Calculated properties

| compound | space group | theory | volume [Å³/atom] |
|---|---|---|---|
| Ti₂MnTe₆ | #12 | rVV10 | 27.8 |
| W₅Sn | #65 | PET-MAD-S 1.6 (machine-learned potential) | 16.5 |